Calculated properties

Crystal, Space group, System, Theory, Remark, Result
Cu2MnSiTe4, I-42m, -, r2SCAN+rVV10 and PBEsol+U, signs depend on the cell's orientation, piezoelectric strain constant d14 1.7 pC/N; piezoelectric strain constant d36 0.9 pC/N
F1 H4 Li1 N1 O3 P1, "P2_1/c, No. 14", holes in the valence band, HSE06 + spin-orbit coupling, "The holes are so heavy that they may hop rather than move in bands, which the calculation assumes", "S (900 K, doping 1e+18 cm⁻³) 888 μV/K; S (900 K, doping 1e+19 cm⁻³) 690 μV/K; S (900 K, doping 1e+20 cm⁻³) 492 μV/K; S (900 K, doping 1e+21 cm⁻³) 292 μV/K"
As4 Cd1 Si2 Zn1, "I-4, No. 82", -, r2SCAN, signs depend on the cell's orientation, piezoelectric tensor component e14 0.03 C m⁻²; piezoelectric tensor component e15 0.01 C m⁻²; piezoelectric tensor component e31 0.00 C m⁻²; piezoelectric tensor component e36 -0.15 C m⁻²
Ta3S2, Aem2, -, r2SCAN, without LO-TO splitting, top zone-centre optical mode 393 cm^-1